Computed values

| formula | case | method | remark | ΔE$_B$(Zr 3d) relative to Zr_Hf (q = 0) [eV] |
|---|---|---|---|---|
| m-HfO$_2$ | Y–Zr complex (Y$_\text{Hf}$–Zr$_\text{Hf}$), charge -1, atom: Zr with 7 O at 1.99 to 2.27 Å, part of the defect | HSE06 ΔSCF on r²SCAN geometries | such values missed their lab check, which had only other elements | -0.33 |